Computed values

HSE gives a Mn_Ga center in beta-Ga2O3 in C2/m, No. 12 (charge 0, spin 2, on the Ga site with 6 O at a mean 2.00 Å, about C1 symmetry, nucleus: Ga with 4 O at 1.81 to 1.87 Å, 3.35 Å from the atom with the most spin) (remark: the isotropic part lacks core polarization) an isotropic hf interaction constant a of ⁶⁹Ga of 7.04 MHz and a Ga-69 dipolar hyperfine constant A_dip (A∥ = A_iso + 2A_dip) of 0.57 MHz.
HSE gives an O vacancy near the interface of HfO2 on Si(001) (0.3 Å into the amorphous HfO2 from interface 1, the upper (001) face of Si against HfO2, at a site bonded to 1 Hf + 2 Si) (remark: one site in one model; one charge is only metastable; the defect moves or rebonds away from this site; a nearby site is lower; a lower structure may be missing; this method missed its lab check) a trap energy ET − EV for the +2/0 transition, referenced to the Si valence band of -0.21 eV, a trap depth below the Si conduction band, +2/0 transition of 1.34 eV, an ε(+2/0) − E_VBM, a-HfO2 of 1.97 eV and a trap depth below the conduction band of amorphous HfO2, +2/0 transition of 3.58 eV.
HSE predicts that a Pd_i center in cubic Mg1 O1 in Fm-3m, No. 225 (remark: a lower state may be missing; less sure for a partly filled d or f shell; the host's gap may be too narrow; this method missed its lab check) has a (2+/1+) level relative to the valence band maximum of 2.04 eV, a (2+/1+) level's depth below the conduction band minimum of 4.50 eV, a (1+/0) level relative to the valence band maximum of 3.03 eV and a donor ionization energy (1+/0) of 3.51 eV.
r²SCAN gives near-interface Al_In plus H in an a-Al2O3/a-In3GaZn2O8 stack (6.6 Å deep in a-In3GaZn2O8, measured from interface 1) (remark: one site in one model; one charge is only metastable; the glass itself may hold the carrier; includes a wider rearrangement of the stack; the same calculation in HSE06 missed its lab check) an ε(+3/+1) − E_VBM, a-In3GaZn2O8 of -0.34 eV.
HSE06-D3(BJ)//r2SCAN+rVV10 with a CCSD(T) cluster correction gives the etch step (*O)3Si(OCH3) + HF(g) + H2O(g) → (*O)2SiF(OCH3) + *OH + H2O(g) (HF breaking the Si-O back bond, with H2O as the proton's relay) on α-cristobalite SiO2(101) surface with 4.9 single silanols/nm² (supercell cross-section 1.63 nm²) (remark: not checked against measurements) a coadsorption energy E_coads of both reactant molecules (negative = bound) of -1.26 eV and an energy of reaction for infinitely separated reactants and products of 0.40 eV.
PBEsol on r2SCAN geometries gives a Mo_Ta center in hexagonal N1 Ta1 in P-6m2, No. 187 (chemical-potential range limited by precipitation of the pure elements or by vacancies forming spontaneously, without other compounds as competing phases) (remark: not checked against measurements) a defect formation energy of dissolved Mo, Ta-rich chemical potentials, bulk Mo reference of 1.35 eV and a defect formation energy of dissolved Mo, N-rich chemical potentials, bulk Mo reference of -1.31 eV.
GGA-PBEsol predicts that the band of the O-H stretch of OH bonded to two Hf (the lower in wavenumber of 2 such; one mode per cell) at the reacting site after the step O-HfCl3* + H2O → O-HfCl2(OH)* + HCl (earlier: HfCl4 binds at O-H and loses Cl as HCl) on hydroxylated monoclinic HfO2(-111), with 2.3 terminal OH and 2.3 bridging OH per nm² (1.3 nm² cell) (remark: not checked against measurements; the product may have lower forms) has an IR intensity per cell with the field normal to the surface of 0.2 km/mol.
r2SCAN+SOC gives AuGa2 in Fm-3m (remark: not checked against measurements) a (ħω_p)² of 53.0 eV².
rev-vdW-DF2//r2SCAN+rVV10 predicts that the etch step *WO2 + *F → WO2F(g) (the W is an adatom, and takes F from the terrace) on W(110) at a terrace loading of 3.5 F/nm² (1.13 nm^2 surface supercell) (remark: not checked against measurements) has a reaction energy excluding product desorption of -0.21 eV.
ωB97M-V//ωB97X-D3(BJ) predicts that the gas-phase dissociative ionization e⁻ + InMeF2 → InF2⁺ + CH3 + 2 e⁻ (remark: not checked against measurements) has a thermodynamic threshold (T = 0 K) of 11.74 eV.
HISS predicts that an O vacancy near the interface of amorphous HfO2 on amorphous InGaZnO4 (0.7 Å into the amorphous HfO2 from interface 2, at a site bonded to 2 Hf + 1 Zn, Fermi level at the VBM of amorphous InGaZnO4, against O2 molecules) (remark: one site in one model; not checked against measurements) has a formation energy of the defect with charge q = 0 of 5.24 eV.
RPBE//rev-vdW-DF2 gives the reaction SiOC(CH3)(CHC(CH3)(O))* → acac* + Si* on Ir(111) (acac: acetylacetonate) an activation barrier relative to the adsorbed reactant of 0.58 eV.
r2SCAN-D4//ωB97X-D3(BJ) predicts that electron-impact cracking of Cu(CO)2 gas to Cu(CO)⁺ + CO + 2e⁻ (remark: not checked against measurements) has a thermodynamic threshold (T = 0 K) of 8.67 eV.
rev-vdW-DF2 predicts that triclinic O9 Ti5 in P-1, No. 2 (remark: open d shells are described poorly without a U) has a d_min(O-O) of 2.594 Å, a closest O-Ti contact of 1.863 Å and a d_min(Ti-Ti) of 2.804 Å.
rev-vdW-DF2 gives Ta in place of one Ru atom 3.0 Å below the Ru(10-10) surface a vertical offset of Ta above the highest atoms of the clean substrate of -2.98 Å, a displacement Δr of Ta from its nominal lattice site of 0.02 Å, a nearest-neighbor Ta–Ru distance of 2.67 Å, a Bader charge of the tantalum atom of 1.26 e and a largest atomic displacement in the host lattice of 0.05 Å.
r²SCAN predicts that an O atom (bonded to 2 In and 1 Ga at 1.78 to 2.18 Å) in amorphous In-Ga oxide (In:Ga = 3:1) (defect-free, quenched sample 2) (remark: such values missed their lab check; a learned potential made the glass) has a ¹⁷O C_Q of 4.65 MHz and a quadrupole asymmetry parameter η of 0.56.
r2SCAN-D4//ωB97X-D3(BJ) predicts that the gas-phase dissociation MoMeF4 → MoMeF3 + F (remark: not checked against measurements) has a bond strength (BDE, 0 K) of 4.38 eV.
transition-state theory on r2SCAN+rVV10 gives the etch step (*N)SiF3 + CHF3(g) → *N(CHF2) + SiF4(g) (CHF3 breaking the last Si-N back bond; once the site has reacted with 2 HF) on (0001) surface of β-Si3N4 covered with 6.0 F/nm² and 6.0 NH/nm² (1.50 nm^2 surface supercell) (remark: this method missed its lab check on barriers; a lower path may exist) a lg(r/s⁻¹) per free surface site at 25 °C, starting from the gas at a pressure of 1 Torr of -47.6, a lg(r/s⁻¹) per free surface site at 250 °C, starting from the gas at a pressure of 1 Torr of -26.9, a lg(r/s⁻¹) per free surface site at 600 °C, starting from the gas at a pressure of 1 Torr of -15.6, a base-10 logarithm of the forward rate constant in s⁻¹ at 25 °C, with the adsorbed state as the initial state of -42.9, a base-10 logarithm of the forward rate constant in s⁻¹ at 250 °C, with the adsorbed state as the initial state of -19.8 and a base-10 logarithm of the forward rate constant in s⁻¹ at 600 °C, with the adsorbed state as the initial state of -7.5.
transition-state theory on rev-vdW-DF2//r2SCAN+rVV10 (no better than guessing on published processes) gives the initial uptake of MoCl5 after the inhibitor dichlorodimethylsilane (100 Pa; a layer with a one-molecule gap in each cell wherever it stays) on bare W(110) versus amorphous Si3N4 with surface densities of 4.3 nm⁻² NH2 and 4.3 nm⁻² NH (10 Pa precursor partial pressure) (remark: this method missed its lab check on sticking probabilities; first steps on ideal surfaces, not a film's selectivity; one patch of a glass that a learned potential made; the slab has a lower form; this approach missed its lab check on selectivity; uptake on Si3N4 may be too low; uptake on W(110) may be too high) a log10 of the W(110)/Si3N4 uptake rate ratio at 250 °C of 6.6, a log10 of the W(110)/Si3N4 uptake rate ratio at 400 °C of 6.5 and a log10 of the W(110)/Si3N4 uptake rate ratio at 550 °C of 6.4.
DFT-LDA gives Mg-Zr codoped zincblende AlN with 12.5% and 12.5% of the cations replaced, respectively (zero stress, one Al36Mg6Zr6N48 special quasirandom structure (SQS)) (remark: not checked against measurements) an a lattice parameter of 4.454 Å.
r²SCAN predicts that hexagonal ZnO (P63mc) with F substituting for 6.25% of the O atoms (2.6×10²¹ cm⁻³) (periodic dopants in charge state q = 0, undoped lattice parameters from r2SCAN) (remark: not checked against measurements) has an average relative lattice constant change expected on relaxing the supercell of 0.591 %, a lattice strain Δc/c₀ at zero stress of 0.700 %, a relative linear expansion perpendicular to c expected on cell optimization of 0.537 %, a relative change in lattice parameter per unit dopant concentration of 2.23 Å³ and a calculated ΔEg from dopant-induced strain only of -0.028 eV.
LAK on r2SCAN geometries predicts that an O atom (bonded to 3 In at 2.07 to 2.21 Å) in InGaZnO4 in the amorphous state (sample 6, generated by quenching, no defect introduced) (remark: such values missed their lab check; a learned potential made the glass) has a ¹⁷O C_Q of 3.86 MHz.
PBEsol + Kubo-Greenwood predicts that amorphous-phase PtSi (simulated melt quench, clamped nuclei) (remark: the same calculation in r2SCAN missed its lab check on glasses; a learned potential made the glass) has a residual dc resistivity of 205 micro-ohm cm.
r2SCAN+rVV10 gives wurtzite Al0.67Sc0.33N alloyed with B at 8.33% of the cation sites ((0001) film, -1% biaxial strain, one Al28Sc16B4N48 SQS) (remark: this method missed its lab check) an in-plane optical dielectric constant (perpendicular to c) of 5.11 and an electronic contribution-only relative permittivity ε∞,33, 3 ∥ c of 5.32.